First-principles data

At the r2SCAN (VASP) level, indium replacing germanium at the intrinsic stacking fault on the (111) plane in cubic Ge (space group Fd-3m) (charge 0, with its carrier, as in a heavily doped crystal) shows a Bader charge of In at the site nearest the fault plane of 0.4 e, a closest indium–germanium contact at the position nearest the plane of the fault of 2.570 angstrom, a distance of the In atom from its nominal position when occupying the site nearest the fault plane of 0.02 angstrom, an indium Bader net charge away from the fault (bulk-like site) of 0.4 e, a shortest nearest-neighbour distance d(In–Ge) at a site remote from the fault of 2.563 angstrom and an off-center displacement of In far from the fault of 0.00 angstrom.
At the r2SCAN+rVV10 level, 1H-WSe2 monolayer, free-standing, with one top-side Se point vacancy and one In atom (where it lands from above) shows a QTAIM charge of In of 0.45 e, a Hirshfeld atomic spin moment, In of 0.05 Bohr magnetons, a total spin magnetic moment of 1 Bohr magnetons and a shortest In–W distance d_min of 3.31 angstrom.
According to r2SCAN, a vacant In site adjacent to substitutional O on the P site in zinc-blende InP (space group F-43m) (charge -2, atom: In with 1 O at 2.17 Å and 3 P at 2.58 Å, 2.2 Å from the defect) has an In Bader charge q (ground state) of 1.03 e and a Bader charge difference Δq of In (defective minus pristine crystal) of 0.21 e.
According to r2SCAN on r2SCAN+rVV10 geometries, an In atom (in CH3In; bonded to C, and to 3 Ir of the surface) of reacted InMe3 (split into CH3In (on Ir) and 2 × CH3 (on Ir)) on Ir(111)-(2×2)-O (θ = 1/4, fcc sites) (coverage 0.98 per nm²) (remark: other products may be lower) has a ground-state QTAIM charge of In of 1.06 e, a Bader charge of In with the core hole (hole charge included) of 1.16 e and an adsorbate's uptake of Bader electrons in response to core ionisation (overstates the charge transfer) of 0.91.
According to r2SCAN, an extra In atom in hydrogenated amorphous carbon (a-C:H) with 36% H (charge +1, mean over cells) (remark: the glass is a bond-switching model) has a Q_Bader(In) at the saddle point of the migration path of 0.74 e, a total magnetic moment at the transition state of migration of 0 Bohr magnetons, a NN distance of In (migration transition state, TS) of 2.27 angstrom and a saddle-point strain energy of the amorphous network during migration of 0.88 eV.
At the r2SCAN+rVV10 level, one In atom on free-standing monolayer h-BN with a single N vacancy (where it lands from above) shows a QTAIM charge of In of 0.37 e, a Hirshfeld atomic spin moment, In of 0.00 Bohr magnetons, a total spin magnetic moment of 0 Bohr magnetons and a shortest In–B distance d_min of 2.50 angstrom.
At the r2SCAN level, interstitial O adjacent to interstitial O in bixbyite In2O3 (charge 0) shows a mean Bader charge on 2 In atoms at 2.9 Å from the defect centre of 1.96 e, a Bader charge of one O atom 3.1 Å from the defect center of -1.28 e, a Bader charge of one O atom 3.2 Å from the defect center of -1.28 e, a mean Bader charge on 2 O atoms at 3.6 Å from the defect centre of -1.28 e, a mean Bader charge on 2 O atoms at 3.7 Å from the defect centre of -1.27 e and a mean Bader charge on 2 O atoms at 4.0 Å from the defect centre of -1.29 e.
At the r2SCAN level, a vacant O site adjacent to substitutional In on the Ga site in monoclinic Ga2O3 (charge 0, on the O site with 3 Ga at 1.84 to 1.94 Å and the Ga site with 4 O at 1.84 to 1.87 Å, atom: In with 3 O at 2.06 to 2.12 Å and 1 Ga at 2.56 Å, part of the defect) shows an In Bader charge q (ground state) of 1.26 e.
According to r2SCAN, an isolated In atom dissolved in borosilicate glass (B/Si = 4/15) (charge +1, mean over cells) (remark: the glass is a bond-switching model) has a Q_Bader(In) at the saddle point of the migration path of 0.91 e, a total magnetic moment at the transition state of migration of 0 Bohr magnetons, a NN distance of In (migration transition state, TS) of 2.55 angstrom and a saddle-point strain energy of the amorphous network during migration of 0.49 eV.
At the r2SCAN level, an extra In atom in amorphous SiO2 of ordinary density, built by bond switching (charge 0, mean over cells' lowest sites) (remark: the glass is a bond-switching model) shows a QTAIM charge of In of 0.17 e and a total spin magnetic moment of 1 Bohr magnetons.
According to r2SCAN on r2SCAN+rVV10 geometries, an In atom (in CH3In; bonded to C, and to 2 N of the surface) of reacted InMe3 (split into CH3In (on N) and 2 × CH3 (on Al)) on bare AlN (10-10) substrate (coverage 1.08 per nm²) (remark: other products may be lower) has a ground-state QTAIM charge of In of 1.40 e, a Bader charge of In with the core hole (hole charge included) of 1.71 e and an adsorbate's uptake of Bader electrons in response to core ionisation (overstates the charge transfer) of 0.36.
At the r2SCAN level, In_i in a-SiOCN:H (11% H) (charge +1, mean over cells) (remark: the glass is a bond-switching model) shows a Bader charge of indium (In) at the beginning of the diffusion hop of 0.91 e, a total spin moment at the initial state (IS) of the hop of 0 Bohr magnetons, a distance from In to its nearest atom at the start of migration of 2.46 angstrom and a deformation energy of the glass, initial site of the hop of 1.09 eV.
At the r2SCAN level, one extra In atom in carbon-doped silicon oxide (SiCOH) with a 1:3 methyl-to-Si ratio (charge +1, mean over cells) (remark: the glass is a bond-switching model) shows a Q_Bader(In) at the saddle point of the migration path of 0.90 e, a total magnetic moment at the transition state of migration of 0 Bohr magnetons, a NN distance of In (migration transition state, TS) of 2.58 angstrom and a saddle-point strain energy of the amorphous network during migration of 0.39 eV.
At the r2SCAN on r2SCAN+rVV10 geometries level, an In atom (in C2H6In; bonded to 2 C, and to 4 Mo of the surface) of the adsorbed product of the step InMe3 → InMe2* + Me* on bare (110)-oriented molybdenum surface (coverage 0.89 per nm²) (remark: the product may have lower forms) shows a ground-state QTAIM charge of In of 0.53 e, a Bader charge of In with the core hole (hole charge included) of 0.49 e and an adsorbate's uptake of Bader electrons in response to core ionisation (overstates the charge transfer) of 1.02.
According to r2SCAN on r2SCAN+rVV10 geometries, a surface In atom (bonded to 3 O, and to C of the adsorbate; 0.6 Å below the adsorbate-free surface's top heavy atom) beside reacted AlMe3 (split into C2H6Al (on O and Zn) and CH3 (on In)) on pristine surface of amorphous InGaZnO4 (coverage 0.86 per nm²) (remark: one small patch, and a learned potential made the glass; other products may be lower) has a ground-state QTAIM charge of In of 1.63 e and a Bader charge of In with the core hole (hole charge included) of 2.05 e.
At the r2SCAN+rVV10 level, isolated In atom on free-standing monolayer octahedral (1T) PtSe2 with one Pt site vacant (where it lands from below) shows a QTAIM charge of In of 0.57 e, a Hirshfeld atomic spin moment, In of 0.02 Bohr magnetons, a total spin magnetic moment of 1 Bohr magnetons and a shortest In–Pt distance d_min of 2.91 angstrom.
At the r2SCAN+rVV10 level, one In atom on suspended single-layer 1H-MoSe2 containing one Mo vacancy (where it lands) shows a QTAIM charge of In of 1.18 e, a Hirshfeld atomic spin moment, In of 0.08 Bohr magnetons, a total spin magnetic moment of 3 Bohr magnetons and a shortest In–Se distance d_min of 2.69 angstrom.
At the r2SCAN level, one extra In atom in 7% F fluorosilicate glass (SiOF) (charge +1, mean over cells) (remark: the glass is a bond-switching model) shows a Q_Bader(In) at the saddle point of the migration path of 0.94 e, a total magnetic moment at the transition state of migration of 0 Bohr magnetons, a NN distance of In (migration transition state, TS) of 2.52 angstrom and a saddle-point strain energy of the amorphous network during migration of 0.81 eV.
At the r2SCAN on r2SCAN+rVV10 geometries level, an In atom (in CH3In; bonded to C, and to 3 Ru of the surface) of reacted InMe3 (split into CH3In (on Ru) and 2 × CH3 (on Ru)) on Ru(0001) with one hcp-bound O atom per four top-layer Ru atoms (2×2 periodicity) (coverage 0.99 per nm²) (remark: other products may be lower) shows a ground-state QTAIM charge of In of 0.89 e, a Bader charge of In with the core hole (hole charge included) of 0.91 e and an adsorbate's uptake of Bader electrons in response to core ionisation (overstates the charge transfer) of 0.98.
According to r2SCAN on r2SCAN+rVV10 geometries, an In atom (in ClIn; bonded to Cl, and to 2 Ru of the surface) of reacted InCl3 (split into ClIn (on Ru) and 2 × Cl (on Al and Ru)) on bare RuAl (110) substrate (coverage 1.00 per nm²) (remark: other products may be lower) has a ground-state QTAIM charge of In of 0.61 e, a Bader charge of In with the core hole (hole charge included) of 0.73 e and an adsorbate's uptake of Bader electrons in response to core ionisation (overstates the charge transfer) of 0.88.
According to r2SCAN, an In atom dissolved interstitially in amorphous Si2N2O (charge +1, mean over cells) (remark: a learned potential made the glass) has a Q_Bader(In) at the saddle point of the migration path of 1.16 e, a total magnetic moment at the transition state of migration of 0 Bohr magnetons, a NN distance of In (migration transition state, TS) of 2.08 angstrom and a saddle-point strain energy of the amorphous network during migration of 4.94 eV.
At the r2SCAN+rVV10 level, isolated In atom on free-standing monolayer 1H-MoS2 with one Nb-for-Mo substitution (where it lands) shows a QTAIM charge of In of 0.73 e, a Hirshfeld atomic spin moment, In of 0.00 Bohr magnetons, a total spin magnetic moment of 0 Bohr magnetons and a shortest In–S distance d_min of 2.85 angstrom.
At the r2SCAN level, Ti on Ga's site in CuAu-I ordered InGaAs2 (space group P-4m2) (In and Ga in alternate (001) planes (the real alloy is mostly random), charge +1, atom: In with 4 As at 2.62 to 2.67 Å, 4.2 Å from the defect) shows an In Bader charge q (ground state) of 0.71 e and a Bader charge difference Δq of In (defective minus pristine crystal) of 0.00 e.
According to r2SCAN on r2SCAN+rVV10 geometries, an In atom (bonded to 3 C, and to O of the surface) of intact adsorbed InMe3 on bare MgO (100) substrate (coverage 0.71 per nm²) has a ground-state QTAIM charge of In of 1.23 e, a Bader charge of In with the core hole (hole charge included) of 1.58 e and an adsorbate's uptake of Bader electrons in response to core ionisation (overstates the charge transfer) of 0.17.